* ferroelectric orthorhombic HfO$_{2}$, Hf-site La complexed with Hf-site Ta (LaHf–TaHf), charge -3, spin 1/2, about C1 symmetry, nucleus: O with 1 Ta at 2.05 Å, 2 Hf at 2.07 Å and 1 La at 2.57 Å, 2.05 Å from the atom with the most spin: HSE06 (remark: the electron may be partly the host's own) principal ¹⁷O hyperfine value (smallest in size) 5.17 MHz, principal ¹⁷O hyperfine value (middle in size) 5.86 MHz, principal ¹⁷O hyperfine value (largest in size) -8.22 MHz, core-polarization part of the isotropic ¹⁷O hyperfine coupling 1.83 MHz